First-principles data

compound & symmetry & case & theory & remark & result \\
\hline
K2 Pt1 Sb2 & Cmcm, #63 & (100) surface plane, film 13.8 angstroms in thickness & HSE06 hybrid DFT & doubtful: the cells may differ in a second way, such as a distortion that only some of them made, so their differences needn't come from the stated change & calculated Eg^dir 1.165 eV \\
ordered W0.5Mo0.5STe & Pm, #6 & tellurium-site phosphorus (PTe) (site 2 of 4), substituted fraction x = 1/8 & rVV10 & - & substitutional energy 0.32 eV \\
MgMoN2 & P63/mmc & Na substituting for Mo, 1 in 8 & BEEF-vdW & - & substitutional energy 5.90 eV \\
Al6PAs5 & Cm & neutral Al vacancy (site 3 of 4), 36-atom cell, from the pure elements & DFT-LDA & doubtful: it includes the strain energy of another functional's geometry & E_f 4.59 eV \\
Ga3AlP2Sb2 & C2 & Te substituting for P, 1 in 8 & HSE06 hybrid DFT & doubtful & substitutional energy 1.33 eV \\
Bi2 O4 Zn1 & C2/m, #12 & - & r2SCAN+rVV10 & - & electron effective mass m* 0.52 m0 \\
Co1 Fe2 Sn1 & F-43m, #216 & tin-site indium (InSn), substituted fraction x = 1/8 & r2SCAN+rVV10 & - & substitutional energy 0.31 eV \\
Ag5 Pt1 & P4/mmm, #123 & (110) surface plane, film 6.0 angstroms in thickness & r2SCAN+SOC & doubtful: it includes the strain energy of another functional's geometry & surface energy σ 1.19 J m⁻² \\
NbMo3SSe7 & P3m1 & - & HSE03 & - & DOS near EF (about ±0.4 eV) 0.182 states/eV per atom \\
LiNbO3-type zinc metatitanate & R3c, #161 & zinc-site iridium (IrZn), substituted fraction x = 1/8 & optB86b-vdW & doubtful: the moment doesn't fit the electron count, so bands are partly filled on this k-mesh & total spin magnetic moment of the cell 0.574 Bohr magnetons; largest on-site spin moment 0.080 Bohr magnetons \\
Br1 Cl1 I2 Zr1 & C2, #5 & - & rev-vdW-DF2 & doubtful & electron effective mass m* 2.37 m0 \\
Ag1 Cu2 La8 & C2/m, #12 & (110) surface plane, film 9.9 angstroms in thickness & DFT (PBEsol) & - & DOS near EF (about ±0.2 eV) 1.251 states/eV per atom \\
GeTe & - & sheet & HSE06 hybrid DFT & - & calculated maximum gap around the Fermi energy 0.863 eV; calculated highest occupied to lowest unoccupied eigenvalue gap 0.863 eV \\
Ru3 Si2 Ta2 & R3m, #160 & ruthenium-site platinum (PtRu) (site 1 of 3), substituted fraction x = 1/12 & r2SCAN meta-GGA & - & cell parameter a 4.230 angstrom; c-axis length 20.90 angstrom; avg. dopant–NN distance (11 neighbors) 2.768 angstrom; per-atom volume change ΔV/V0 0.804 % \\
In1 Sc2 Si2 & P4/mbm, #127 & - & DFT (PBEsol) & - & calculated bandgap energy 0.00 eV \\
ordered ZnS0.75Se0.25 & R3m, #160 & zinc-site copper (CuZn) (site 3 of 4), substituted fraction x = 1/16 & DFT (PBEsol) & - & calculated maximum gap around the Fermi energy 1.537 eV; calculated highest occupied to lowest unoccupied eigenvalue gap 0.000 eV \\
Mo1 Ta1 W6 & P4/mmm, #123 & neutral molybdenum-on-tungsten antisite (MoW) (site 3 of 3), 32-site supercell & r2SCAN meta-GGA & - & average outward relaxation of the first-neighbor shell around the defect -0.003 angstrom; maximum host-atom displacement Δr_max 0.007 angstrom \\
Al1 Mn2 Si1 & P4/mmm, #123 & (110) surface plane, film 8.1 angstroms in thickness & DFT (PBEsol) & - & magnetic moment 0.91 μ_B/atom \\
eta-AuSn4 & Ccce, #68 & - & BLYP & - & DOS near EF (about ±0.2 eV) 0.447 states/eV per atom \\
Mo3 Ta1 W1 & I4mm, #107 & tungsten-site niobium (NbW), substituted fraction x = 1/5 & PET-OMAD-S (machine-learned potential) & - & substitutional energy -0.31 eV \\
Al2 S2 Se2 Sr1 & Cccm, #66 & - & PET-OMAD-S+D3(BJ) (machine-learned potential) & - & bulk modulus K 40 GPa \\
Au1 Cu2 Zn1 & F222, #22 & - & HSE06 hybrid DFT & - & calculated bandgap energy 0.00 eV \\
ordered Ti2Mo0.5W0.5Cr3 & I4/mmm, #139 & - & vdW-DF-cx & doubtful: it includes the strain energy of another functional's geometry & enthalpy of formation 0.03 eV atom⁻¹ \\
Mo4 Nb1 W2 & I4mm, #107 & (110) surface plane, film 11.1 angstroms in thickness & r2SCAN+SOC & doubtful & DOS near EF (about ±0.2 eV) 0.663 states/eV per atom \\